| crystal | symmetry | case | theory | remark | result |
|---|---|---|---|---|---|
| Cu1 Ir2 Tb2 | #71 | - | DFT (r2SCAN) | 4f moments left out | total magnetic moment per atom 0.0 Bohr magnetons per atom |
| Ga1 In1 Se3 | #169 | - | hybrid DFT (HSE06) | - | cell volume per atom 28 Å^3/atom |
| Ge1 Ni1 Tb1 | #62 | - | r²SCAN, for its lowest face | - | surface energy 1.15 J/m²; work function 2.96 eV |
| LuNiRu | Imma | (013) surface, no spin | DFT (r2SCAN) | - | work function 4.0 eV |
| Hg1 Ti1 | #123 | - | DFT (r2SCAN) | - | modulus of rigidity 52 GPa; E-modulus 136 GPa |
| Ag1 In1 Mg2 S4 | #31 | - | G0W0@r²SCAN (with r²SCAN's spin-orbit coupling added) | - | calculated E_g^dir (G0W0+SOC) 3.29 eV; calculated G0W0+SOC direct–fundamental gap difference 0.00 eV |
| CuAl2-type Zr₂Ni | - | (111) surface, without spin polarization | DFT (r2SCAN) | - | work function 3.7 eV |
| Be1 Se2 Zn1 | #122 | point defect V_Se[0] | DFT (r2SCAN) | - | change in net spin moment caused by a single vacancy 0.00 μ_B |
| Al1 Rh1 Th1 | #189 | - | DFT (r2SCAN) | - | cell volume per atom 21 Å^3/atom |
| Cd3Te2Se | Cc | - | DD-r²SCANH with spin-orbit coupling | - | difference between the lowest direct and fundamental band gaps (E_dir − E_g) in DD-r2SCANH 0.00 eV |
| Ca2 Si3 Zn1 | #69 | - | DFT (r2SCAN) | - | surface energy for the energetically favored orientation and termination 0.70 J/m² |
| Cd1 Mg2 Te3 | #9 | - | hybrid DFT (HSE06) | - | calculated energy gap 2.6 eV |